WNb2SnS8 (space group C2/m) by PBE => average Nb-site bond length (6 nearest neighbors) 2.477 angstrom